Calculated properties

Task: estimate the transition-state theory on r2SCAN+rVV10 (no better than guessing on published processes) result for the initial uptake of (cyclopentadienyl)tris(dimethylamido)hafnium after the inhibitor 1,2,4-triazole (100 Pa; a layer with a one-molecule gap in each cell wherever it stays) on bare W(110) versus amorphous SiO2 with 4.1 OH per nm² (precursor at 10 Pa) (remark: this method missed its lab check on sticking probabilities; first steps on ideal surfaces, not a film's selectivity; one patch of a glass that a learned potential made; the slab has a lower form; this approach missed its lab check on selectivity; uptake on W(110) may be too high).
Answer: log10 of the uptake rate on W(110) over that on SiO2 (150 °C) 0.0, log10 of the uptake rate on W(110) over that on SiO2 (250 °C) 0.0 and log10 of the uptake rate on W(110) over that on SiO2 (350 °C) 0.0